Q: What does DFT (r2SCAN) give for antiperovskite Sc3InN (Pm-3m)?
A: The ħω_p is 2.96 eV, the r.m.s. Fermi speed is 3.54 ×10⁵ m/s and the ρ0 × λ is 19.9 ×10⁻¹⁶ Ω m².

Task: estimate the r²SCAN+rVV10 result for Rb2Pu2SnSe6 (C2/m).
Answer: ħω_p 0.28 eV, r.m.s. Fermi speed 1.72 ×10⁵ m/s, minimum plasma energy ħω_p 0.05 eV, ωp,max 0.39 eV, product of resistivity and electron mean free path along the most favourable axis 613 ×10⁻¹⁶ Ω m² and charge-current spin polarization Pj 100 %

Task: estimate the DFT (r2SCAN) result for TiTa5W2 (I4/mmm).
Answer: ħω_p 5.90 eV, r.m.s. Fermi speed 4.38 ×10⁵ m/s, ρ0 × λ 6.64 ×10⁻¹⁶ Ω m², minimum plasma energy ħω_p 4.73 eV, ωp,max 6.41 eV and product of resistivity and electron mean free path along the most favourable axis 5.65 ×10⁻¹⁶ Ω m²

Q: What does DFT (r2SCAN) give for Sc4Rh2PdCu (R-3m)?
A: The ħω_p is 4.86 eV, the r.m.s. Fermi speed is 5.24 ×10⁵ m/s, the ρ0 × λ is 11.4 ×10⁻¹⁶ Ω m², the minimum plasma energy ħω_p is 4.85 eV, the ωp,max is 4.88 eV and the product of resistivity and electron mean free path along the most favourable axis is 11.2 ×10⁻¹⁶ Ω m².

Q: What does DFT (r2SCAN) give for Mg14CuSb (P-6m2)?
A: The ħω_p is 4.44 eV, the r.m.s. Fermi speed is 6.64 ×10⁵ m/s, the ρ0 × λ is 17.5 ×10⁻¹⁶ Ω m², the minimum plasma energy ħω_p is 4.15 eV, the ωp,max is 4.97 eV and the product of resistivity and electron mean free path along the most favourable axis is 14.8 ×10⁻¹⁶ Ω m².

Task: estimate the DFT (r2SCAN) result for La8RuSn2 (C2/m).
Answer: ħω_p 2.27 eV, r.m.s. Fermi speed 2.42 ×10⁵ m/s, ρ0 × λ 25.1 ×10⁻¹⁶ Ω m², minimum plasma energy ħω_p 1.84 eV, ωp,max 2.67 eV and product of resistivity and electron mean free path along the most favourable axis 19.2 ×10⁻¹⁶ Ω m²

Q: What does DFT (r2SCAN) give for CaNiZn (P63/mmc)?
A: The ħω_p is 5.35 eV, the r.m.s. Fermi speed is 6.78 ×10⁵ m/s, the ρ0 × λ is 12.0 ×10⁻¹⁶ Ω m², the minimum plasma energy ħω_p is 3.95 eV, the ωp,max is 5.93 eV and the product of resistivity and electron mean free path along the most favourable axis is 9.87 ×10⁻¹⁶ Ω m².

Q: What does DFT (r2SCAN) give for Ti3V2Al3 (Immm)?
A: The ħω_p is 1.93 eV, the r.m.s. Fermi speed is 1.91 ×10⁵ m/s, the ρ0 × λ is 31.2 ×10⁻¹⁶ Ω m², the minimum plasma energy ħω_p is 1.12 eV, the ωp,max is 2.46 eV and the product of resistivity and electron mean free path along the most favourable axis is 19.8 ×10⁻¹⁶ Ω m².

Q: What does DFT (r2SCAN) give for CuZrSnS4 (Imma)?
A: The ħω_p is 2.39 eV, the r.m.s. Fermi speed is 3.92 ×10⁵ m/s, the ρ0 × λ is 37.3 ×10⁻¹⁶ Ω m², the minimum plasma energy ħω_p is 1.80 eV, the ωp,max is 3.04 eV and the product of resistivity and electron mean free path along the most favourable axis is 26.7 ×10⁻¹⁶ Ω m².

Task: estimate the DFT (r2SCAN) result for Nb2PtGa (Pmmm).
Answer: ħω_p 5.21 eV, r.m.s. Fermi speed 5.11 ×10⁵ m/s, ρ0 × λ 10.3 ×10⁻¹⁶ Ω m², minimum plasma energy ħω_p 3.58 eV, ωp,max 5.87 eV and product of resistivity and electron mean free path along the most favourable axis 8.02 ×10⁻¹⁶ Ω m²

Task: estimate the DFT (r2SCAN) result for CaAg2Zn4 (I4/mmm).
Answer: ħω_p 5.36 eV, r.m.s. Fermi speed 8.01 ×10⁵ m/s, ρ0 × λ 14.5 ×10⁻¹⁶ Ω m², minimum plasma energy ħω_p 5.20 eV, ωp,max 5.43 eV and product of resistivity and electron mean free path along the most favourable axis 14.1 ×10⁻¹⁶ Ω m²

Task: estimate the DFT (r2SCAN) result for Zn5GaAl6 (P2/m).
Answer: ħω_p 10.42 eV, r.m.s. Fermi speed 14.3 ×10⁵ m/s, ρ0 × λ 6.90 ×10⁻¹⁶ Ω m², minimum plasma energy ħω_p 10.08 eV, ωp,max 10.71 eV and product of resistivity and electron mean free path along the most favourable axis 6.67 ×10⁻¹⁶ Ω m²

Task: estimate the DFT (r2SCAN) result for CeNi2P2 (I4/mmm).
Answer: ħω_p 2.66 eV, r.m.s. Fermi speed 2.96 ×10⁵ m/s, ρ0 × λ 21.7 ×10⁻¹⁶ Ω m², minimum plasma energy ħω_p 2.56 eV, ωp,max 2.84 eV and product of resistivity and electron mean free path along the most favourable axis 21.0 ×10⁻¹⁶ Ω m²

Q: What does DFT (r2SCAN) give for Cu15AuAl4 (P4/mmm)?
A: The ħω_p is 7.50 eV, the r.m.s. Fermi speed is 9.62 ×10⁵ m/s, the ρ0 × λ is 8.69 ×10⁻¹⁶ Ω m², the minimum plasma energy ħω_p is 7.23 eV, the ωp,max is 7.63 eV and the product of resistivity and electron mean free path along the most favourable axis is 8.35 ×10⁻¹⁶ Ω m².

Task: estimate the DFT (r2SCAN) result for YPdPt4Al2 (I4/mmm).
Answer: ħω_p 4.22 eV, r.m.s. Fermi speed 7.45 ×10⁵ m/s, ρ0 × λ 22.8 ×10⁻¹⁶ Ω m², minimum plasma energy ħω_p 4.02 eV, ωp,max 4.32 eV and product of resistivity and electron mean free path along the most favourable axis 22.3 ×10⁻¹⁶ Ω m²

Task: estimate the DFT (r2SCAN) result for Mg3RhPt2 (P-3m1).
Answer: ħω_p 5.47 eV, r.m.s. Fermi speed 10.2 ×10⁵ m/s, ρ0 × λ 17.7 ×10⁻¹⁶ Ω m², minimum plasma energy ħω_p 5.22 eV, ωp,max 5.59 eV and product of resistivity and electron mean free path along the most favourable axis 16.9 ×10⁻¹⁶ Ω m²

Task: estimate the DFT (r2SCAN) result for SrMgIn2 (Pnma).
Answer: ħω_p 2.52 eV, r.m.s. Fermi speed 4.57 ×10⁵ m/s, ρ0 × λ 39.0 ×10⁻¹⁶ Ω m², minimum plasma energy ħω_p 2.16 eV, ωp,max 2.70 eV and product of resistivity and electron mean free path along the most favourable axis 35.5 ×10⁻¹⁶ Ω m²

Q: What does DFT (r2SCAN) give for Hf2Ti4C3S3 (C2/c)?
A: The ħω_p is 2.54 eV, the r.m.s. Fermi speed is 3.84 ×10⁵ m/s, the ρ0 × λ is 32.4 ×10⁻¹⁶ Ω m², the minimum plasma energy ħω_p is 1.84 eV, the ωp,max is 2.83 eV and the product of resistivity and electron mean free path along the most favourable axis is 26.3 ×10⁻¹⁶ Ω m².

Q: What does DFT (r2SCAN) give for Hf4AlC2Bi (P-6m2)?
A: The ħω_p is 4.41 eV, the r.m.s. Fermi speed is 7.00 ×10⁵ m/s, the ρ0 × λ is 18.4 ×10⁻¹⁶ Ω m², the minimum plasma energy ħω_p is 1.66 eV, the ωp,max is 5.27 eV and the product of resistivity and electron mean free path along the most favourable axis is 13.1 ×10⁻¹⁶ Ω m².

Q: What does r²SCAN+rVV10 give for CaSnS2F (P4/nmm)?
A: The ħω_p is 4.17 eV, the r.m.s. Fermi speed is 10.2 ×10⁵ m/s, the ρ0 × λ is 29.0 ×10⁻¹⁶ Ω m², the minimum plasma energy ħω_p is 0.12 eV, the ωp,max is 5.11 eV and the product of resistivity and electron mean free path along the most favourable axis is 19.3 ×10⁻¹⁶ Ω m².

Q: What does DFT (r2SCAN) give for La3Ag2 (I4/mmm)?
A: The ħω_p is 3.34 eV, the r.m.s. Fermi speed is 3.75 ×10⁵ m/s, the ρ0 × λ is 17.5 ×10⁻¹⁶ Ω m², the minimum plasma energy ħω_p is 1.53 eV, the ωp,max is 3.95 eV and the product of resistivity and electron mean free path along the most favourable axis is 12.5 ×10⁻¹⁶ Ω m².

Q: What does DFT (r2SCAN) give for Y2Pt3Al4Si (P-4m2)?
A: The ħω_p is 4.63 eV, the r.m.s. Fermi speed is 5.03 ×10⁵ m/s, the ρ0 × λ is 13.2 ×10⁻¹⁶ Ω m², the minimum plasma energy ħω_p is 2.46 eV, the ωp,max is 5.40 eV and the product of resistivity and electron mean free path along the most favourable axis is 9.86 ×10⁻¹⁶ Ω m².

Q: What does DFT (r2SCAN) give for Ag8GaAl2 (C2/m)?
A: The ħω_p is 6.99 eV, the r.m.s. Fermi speed is 10.7 ×10⁵ m/s, the ρ0 × λ is 11.2 ×10⁻¹⁶ Ω m², the minimum plasma energy ħω_p is 6.87 eV, the ωp,max is 7.17 eV and the product of resistivity and electron mean free path along the most favourable axis is 10.9 ×10⁻¹⁶ Ω m².

Task: estimate the DFT (r2SCAN) result for Ni2CoSe4 (P-1).
Answer: ħω_p 2.13 eV, r.m.s. Fermi speed 2.78 ×10⁵ m/s, ρ0 × λ 32.8 ×10⁻¹⁶ Ω m², minimum plasma energy ħω_p 1.64 eV, ωp,max 2.47 eV and product of resistivity and electron mean free path along the most favourable axis 26.1 ×10⁻¹⁶ Ω m²

Q: What does DFT (r2SCAN) give for Ti6NbMo2 (P-3m1)?
A: The ħω_p is 3.71 eV, the r.m.s. Fermi speed is 3.01 ×10⁵ m/s, the ρ0 × λ is 11.7 ×10⁻¹⁶ Ω m², the minimum plasma energy ħω_p is 3.39 eV, the ωp,max is 3.86 eV and the product of resistivity and electron mean free path along the most favourable axis is 10.8 ×10⁻¹⁶ Ω m².

Q: What does DFT (r2SCAN) give for TiCrSi (P-62m)?
A: The ħω_p is 1.44 eV, the r.m.s. Fermi speed is 1.99 ×10⁵ m/s, the ρ0 × λ is 56.4 ×10⁻¹⁶ Ω m², the minimum plasma energy ħω_p is 1.12 eV, the ωp,max is 1.93 eV and the product of resistivity and electron mean free path along the most favourable axis is 37.1 ×10⁻¹⁶ Ω m².

Q: What does DFT (r2SCAN) give for Pd2Pt5B2 (P-1)?
A: The ħω_p is 5.34 eV, the r.m.s. Fermi speed is 5.31 ×10⁵ m/s, the ρ0 × λ is 10.2 ×10⁻¹⁶ Ω m², the minimum plasma energy ħω_p is 4.92 eV, the ωp,max is 5.80 eV and the product of resistivity and electron mean free path along the most favourable axis is 9.15 ×10⁻¹⁶ Ω m².

Q: What does DFT (r2SCAN) give for Mg2Pd6BAs (P-1)?
A: The ħω_p is 3.82 eV, the r.m.s. Fermi speed is 5.00 ×10⁵ m/s, the ρ0 × λ is 18.4 ×10⁻¹⁶ Ω m², the minimum plasma energy ħω_p is 3.13 eV, the ωp,max is 4.47 eV and the product of resistivity and electron mean free path along the most favourable axis is 13.8 ×10⁻¹⁶ Ω m².

Task: estimate the r²SCAN+rVV10 result for NiTiTe2 (Pmna).
Answer: ħω_p 1.83 eV, r.m.s. Fermi speed 3.72 ×10⁵ m/s, ρ0 × λ 57.2 ×10⁻¹⁶ Ω m², minimum plasma energy ħω_p 0.98 eV, ωp,max 2.45 eV and product of resistivity and electron mean free path along the most favourable axis 33.3 ×10⁻¹⁶ Ω m²

Task: estimate the DFT (r2SCAN) result for PdCu2Zn (I-4m2).
Answer: ħω_p 7.62 eV, r.m.s. Fermi speed 10.7 ×10⁵ m/s, ρ0 × λ 9.21 ×10⁻¹⁶ Ω m², minimum plasma energy ħω_p 6.87 eV, ωp,max 8.93 eV and product of resistivity and electron mean free path along the most favourable axis 6.87 ×10⁻¹⁶ Ω m²

Task: estimate the DFT (r2SCAN) result for BaAu2SnSi (P4/nmm).
Answer: ħω_p 5.21 eV, r.m.s. Fermi speed 7.93 ×10⁵ m/s, ρ0 × λ 14.8 ×10⁻¹⁶ Ω m², minimum plasma energy ħω_p 4.44 eV, ωp,max 5.56 eV and product of resistivity and electron mean free path along the most favourable axis 12.7 ×10⁻¹⁶ Ω m²

Q: What does DFT (r2SCAN) give for Sc3ZrTi (Amm2)?
A: The ħω_p is 2.28 eV, the r.m.s. Fermi speed is 2.32 ×10⁵ m/s, the ρ0 × λ is 23.4 ×10⁻¹⁶ Ω m², the minimum plasma energy ħω_p is 1.47 eV, the ωp,max is 2.94 eV and the product of resistivity and electron mean free path along the most favourable axis is 14.9 ×10⁻¹⁶ Ω m².